First-principles data

Within transition-state theory on rev-vdW-DF2//r2SCAN+rVV10 (no better than guessing on published processes), the initial uptake of tricarbonyl(trimethylenemethane)ruthenium with no inhibitor on bare Ta(110) vs. a-SiO2 (4.1 OH/nm²) (precursor partial pressure 10 Pa) (remark: this method missed its lab check on sticking probabilities; first steps on ideal surfaces, not a film's selectivity; one patch of a glass that a learned potential made; the reference surface relaxed to a lower form; the slab has a lower form; this approach missed its lab check on selectivity; uptake on Ta(110) may be too high) is found to have a log10(R_Ta(110)/R_SiO2) for uptake at 150 °C of 8.7.